DFT results

Si(100)-(2×1), with one OH and one H on each dimer, and every OH on the same side of the row, recoil ejection of H from the surface, kick along the outward normal to the H atom, which has 1 H-O bond to the surface and is outermost, 1.18 nm² cell at 0 K | r²SCAN+rVV10 on r²SCAN geometries (remark: the same calculation in r2SCAN missed its lab check on differences between elements' cohesive energies) | vertical dissociation energy for removing a neutral hydrogen atom at fixed geometry: 4.61 eV